r2SCAN run on Al5N2P2As [R3m] finished: lowest optical-branch frequency at the BZ center (negative for an imaginary mode) = 61.71 1/cm
rVV10 run on ordered BiSbS₀.₅Se₀.₅Te₂ [Cm], -2% [001] uniaxial strain finished: lowest optical-branch frequency at the BZ center (negative for an imaginary mode) = 29.87 1/cm
HSE06 run on AlCuGaTa [Pmmm] finished: lowest optical-branch frequency at the BZ center (negative for an imaginary mode) = 125.6 1/cm
PBEsol run on C₅Sn₃ [P4̄3m] finished: lowest optical-branch frequency at the BZ center (negative for an imaginary mode) = 145.5 1/cm
PBEsol run on Br₄Cu₂Zn [P4̄2m] finished: lowest optical-branch frequency at the BZ center (negative for an imaginary mode) = 47.81 1/cm
PBEsol run on InTe [Fm3̄m], (111)-plane biaxial strain: -1.2% finished: lowest optical-branch frequency at the BZ center (negative for an imaginary mode) = 91.60 1/cm
PBEsol run on F₂LaLu₃N₂Se₂ [Cm], (010)-plane biaxial strain: -0.5% finished: lowest optical-branch frequency at the BZ center (negative for an imaginary mode) = 64.58 1/cm, mean clamped-ion dielectric constant = 6.339, n∞ (orientational average) = 2.518
vdW-DF-cx run on Al₂Cu₃Ni [P3̄m1] finished: lowest optical-branch frequency at the BZ center (negative for an imaginary mode) = 67.02 1/cm
MACE-MPA-0 (machine-learned potential) run on CdHfNa₂Se₂Te₂ [Fmm2] finished: lowest optical-branch frequency at the BZ center (negative for an imaginary mode) = 35.07 1/cm
SevenNet-0 (machine-learned potential) run on Ba₂FeLuO₆ [Fm3̄m] (remark: not the ground state) finished: lowest optical-branch frequency at the BZ center (negative for an imaginary mode) = 106.9 1/cm
HSE06 run on Ca₂LaS₃ [P3̄m1] finished: lowest optical-branch frequency at the BZ center (negative for an imaginary mode) = 105.5 1/cm
PET-MAD-S 1.6 (machine-learned potential) run on Ba₂I₆KTl [R3] finished: lowest optical-branch frequency at the BZ center (negative for an imaginary mode) = 18.84 1/cm